DFT results

[r2SCAN-L] Ba2NiSbO6 [Fm-3m]: heat of formation = -2.05 eV/atom
[DFT (PBEsol)] monoclinic Ca2InO6Sb [C2/m]: heat of formation = -2.23 eV/atom
[r2SCAN meta-GGA] rhombohedral As4BIn4Sb [R3m]: heat of formation = -0.04 eV/atom
[PET-OMat-S (machine-learned potential)] Ca2CuIn [P4/mmm]: heat of formation = -0.26 eV/atom
[HSE06 hybrid DFT] B2CTe [I-42d]: heat of formation = 0.46 eV/atom
[optPBE-vdW] tetragonal BaO4W: heat of formation = -2.90 eV/atom; vs lab value: formation enthalpy = -2.947 eV/atom (298 K)
[DFT (PBEsol)] monoclinic AgPdPt3 [C2/c]: heat of formation = 0.02 eV/atom
[r2SCAN meta-GGA] tetragonal CaCuGa2Ni [I-4m2]: heat of formation = -0.38 eV/atom
[PET-OMAD-S+D3(BJ) (machine-learned potential)] monoclinic CaCl3PZn2 [Pm]: heat of formation = -1.20 eV/atom
[DFT-LDA] tetragonal InMg2Nb [P4/mmm]: heat of formation = 0.00 eV/atom
[HSE06 hybrid DFT] tetragonal Ga2NiSe4 [P-42m]: heat of formation = -0.65 eV/atom
[r2SCAN+rVV10] monoclinic ITeTl3 [C2/m]: heat of formation = -0.52 eV/atom
[HSE06 hybrid DFT] MAX-phase CGeV2 (remark: doubtful: it includes the strain energy of another functional's geometry): heat of formation = -0.60 eV/atom
[r2SCAN meta-GGA] orthorhombic Cr3FeW2 [Amm2]: heat of formation = 0.29 eV/atom
[rVV10] trigonal AlClHgS [P3m1]: heat of formation = -1.06 eV/atom
[DFT (PBEsol)] orthorhombic Ga2TaZr3 [Fmm2]: heat of formation = -0.44 eV/atom
[r2SCAN+SOC] tetragonal CuPd4Si3 [P4/mmm]: heat of formation = -0.27 eV/atom
[DFT (PBEsol)] rhombohedral InN5Sc2Y2 [R3m]: heat of formation = -1.49 eV/atom
[mBEEF] tetragonal Au4BaPt2 [I4/mmm]: heat of formation = -0.36 eV/atom
[HSE06 hybrid DFT] tetragonal CuNbNi2 [I4/mmm]: heat of formation = -0.10 eV/atom
[rev-vdW-DF2] cubic Al7Pt [Fm-3m] (remark: doubtful: it includes the strain energy of another functional's geometry): heat of formation = -0.23 eV/atom
[HSE06 hybrid DFT] orthorhombic ordered Cd0.25Zn0.75S0.5Se0.5 [Amm2]: heat of formation = -0.84 eV/atom
[r2SCAN meta-GGA] tetragonal Cl5ORb2W [I4mm]: heat of formation = -1.81 eV/atom
[PET-MAD-S 1.6 (machine-learned potential)] GaSiP [R3m]: heat of formation = -0.32 eV/atom
[r2SCAN meta-GGA] trigonal Cd6S2Se3Te [P3m1]: heat of formation = -0.73 eV/atom
[HSE06 hybrid DFT] tetragonal CuHfMoTi [P4mm]: heat of formation = -0.08 eV/atom
[GAM] monoclinic Al2As6BGaIn2 [Cm]: heat of formation = 0.13 eV/atom
[DFT-LDA] CuPt-ordered GaAs0.5Sb0.5 [R3m]: heat of formation = -0.19 eV/atom
[r2SCAN meta-GGA] monoclinic PtS3SeW [Cm] (remark: doubtful: it includes the strain energy of another functional's geometry): heat of formation = -0.35 eV/atom
[r2SCAN meta-GGA] cubic CuNV3 [Pm-3m]: heat of formation = -0.52 eV/atom
[SevenNet-0 (machine-learned potential)] rhombohedral C2SiZr [R3m]: heat of formation = -0.11 eV/atom
[rev-vdW-DF2] cubic MoSi [P213]: heat of formation = -0.29 eV/atom